Calculated properties

Compound; Space group; Case; Functional; Remark; Result
monoclinic HfO2; P21/c; interstitial W, charge +3, spin 1/2, about C1 symmetry, nucleus: O with 1 W at 2.08 Å and 3 Hf at 2.10 to 2.29 Å, 2.08 Å from the atom with the most spin; r2SCAN on HSE06 geometries; in a test radical the isotropic part was over 25% off the all-electron value; "a_iso(¹⁷O) -6.40 MHz; anisotropic ¹⁷O hyperfine coupling constant b (A∥ = a + 2b) -4.56 MHz"
one F atom on free-standing monolayer 1H-MoS2 with O in place of one S of the upper face; -; -; r2SCAN+rVV10; the atom probably desorbs more easily than it passes; zero-point correction to the barrier to pass through the sheet from where it lands (from above) 0.01 eV
CoAl; Pm-3m; unsupported nanowire of diameter 1.31 nm with its axis along [110], made, 48 atoms per unit cell, composition Al24Co24; r2SCAN on rescaled PBEsol geometries; this method missed its lab check on elements' work functions; Φ 4.29 eV
H substituting for N in free-standing single-layer h-BN; -; -; hybrid DFT (HSE06); "depends on the cell's size; a lower bound, as the guest's own compounds aren't counted; not checked against measurements"; "neutral defect formation energy (B-rich, H from H2 gas) 3.51 eV; neutral defect formation energy (N-rich, H from H2 gas) 6.18 eV"